DFT results

With HSE06, we obtain for VSe (P6₃/mmc) a computed direct band gap of 2.97 eV.
Calculations on the (001) surface of ScTiO₃ (Cc) with r²SCAN yield a specific surface energy of 1.2 J m⁻².
Calculations on AgNiAuO₄ (P2/m) with r²SCAN yield a shear modulus of 35 GPa and a Young's modulus E of 89 GPa.
Calculations on CaZr2N3 (P-3m1) with r²SCAN yield a density ρ of 5.71 g cm⁻³, a formation energy with respect to competing phases of -8 meV per atom, a cohesive energy per atom of 6.48 eV/atom and an electronic DOS g(EF) of 0.19 per eV per atom.
With r²SCAN, at 300 K with vibrations, we obtain for PtHfO₄ (Pmn2₁) an equilibrium volume at 300 K (r2SCAN + phonons) of 11.74 Å3/atom.
With r²SCAN, we obtain for Zr3GeO8 (I-42m) a largest squared coupling factor of the longitudinal thickness mode of 6.1 %, a piezoelectric charge coefficient d33 along the direction of its maximum of 31.8 pC/N, a maximum longitudinal piezoelectric constant e33 of 1.96 C m⁻², a max. clamped-film piezoelectric constant e31,f of 3.99 C m⁻², a piezoelectric voltage coefficient g33 along the direction of its maximum of 104.7 mV m/N and a maximum energy harvesting figure of merit e31,f²/ε of 56.8 GPa.
With PBEsol, we obtain for Y9HgTaW5O32 (P2) a computed direct band gap of 1.84 eV.
Calculations on Ba2CuWO6 (I4/mmm) with r²SCAN+U yield a largest local moment of 0.73 μ_B, a saturation magnetisation μ_0M_s of 0.00 T and an energetic preference for ferromagnetism over the lowest-lying alternative ordering of -21 meV per magnetic atom.
With r²SCAN, we obtain for the (132) surface of ordered AuIn₀.₅Ga₀.₅Te₂ (Pccm) a specific surface energy of 0.3 J m⁻².
With r²SCAN, we obtain for Tm₅S₇ (C2/m) an RMS Fermi velocity vF,rms of 6.31 10⁵ m/s and an ωp,mid/ωp,min of 1.7.
With r²SCAN+rVV10, we obtain for ordered Sr₀.₂₅Ca₀.₇₅SbS₂F (P1) a shear modulus of 17 GPa and a Young's modulus E of 43 GPa.
With r²SCAN, we obtain for Ta₄Be₂C₅ (P-3m1) an electrical resistivity at 300 K of 33 μΩ·cm.
With r²SCAN, we obtain for NaIrO₂ (R-3m) a cell volume per atom of 11 Å3/atom.
With r²SCAN+rVV10 with the gap of HSE06, with independent particles, we obtain for SrSbO₂I (Cmcm) a film extinction coefficient at 193 nm of 1.27 and a 193 nm refractive index (RI) of the film of 2.61.
Calculations on rock-salt MgS with DD-r²SCANH yield a minimum direct energy gap less the fundamental gap with the dielectric-dependent hybrid DD-r²SCANH of 1.19 eV.
With r²SCAN+rVV10, we obtain for the (011) surface of Zn4Sb2Te3 (P2221) a specific surface energy of 0.5 J m⁻².
Calculations on Ba₃Sb₂As₂ (Fdd2) with r²SCAN+rVV10 yield a formation energy from the elements of -1.1 eV/atom.
With r²SCAN, we obtain for Tb4MgAs4Te (I-4) a cell volume per atom of 25 Å3/atom.
With r²SCAN, we obtain for Ti4Be5Si3 (Pm) (spin-orbit: if heavy) a r2SCAN resistivity of a square wire of width 8 nm at 300 K, including any spin-orbit correction of 23.7 μΩ·cm.
Calculations on CuAuSiTe₃ (P2₁) with r²SCAN yield a density ρ of 6.72 g cm⁻³, a formation energy with respect to competing phases of 67 meV per atom and a cohesive energy per atom of 3.19 eV/atom.
With HSE06, we obtain for HgCdGeS₄ (I-4) a computed direct band gap of 2.40 eV.
With isotropic Eliashberg theory in r²SCAN, we obtain for Mg₃MoB₈ (P6/mmm) a superconducting critical temperature Tc from the isotropic Eliashberg equations of 5.9 K.
With strained cells' levels (r²SCAN, without spin-orbit coupling), we obtain for Zr₁₀Rh₉CuSn₂Bi₈ (P-4) (temperature: 900, bands: hse06, carriers: electrons, doping: 19) an electron DP constant of 0.7 eV.
Calculations on MgHf₂ZrN₄ (I4/mmm) with r²SCAN yield a total magnetic moment per atom of 0.0 μB/atom.